DFT results

Calculations on rhombohedral Zr3O2 (R-3m) with r2SCAN+rVV10 yield a crystallographic density Dx of 7.08 g/cm³, a ΔE vs. competing phases of 238 meV/atom, an E_coh of 6.90 eV per atom and a density of states at the Fermi energy of 0.41 per eV per atom.
Calculations on Sm2Sn2O7 (Fd-3m) with DFT (r2SCAN) yield a crystallographic density Dx of 7.39 g/cm³ and a ΔE vs. competing phases of -111 meV/atom.
Calculations on orthorhombic Y2GaS (Cmcm) with r2SCAN+rVV10 yield a crystallographic density Dx of 5.22 g/cm³, a ΔE vs. competing phases of 2 meV/atom, an E_coh of 5.26 eV per atom and a density of states at the Fermi energy of 0.38 per eV per atom.
Calculations on cubic Hf3Ni3Sb4 (I-43d) with DFT (PBEsol) yield a crystallographic density Dx of 10.99 g/cm³ and a ΔE vs. competing phases of -9 meV/atom.